Q: What does DFT-PBEsol give for YAu6Al in C2/m?
A: The elastic Debye temperature is 174.6 K.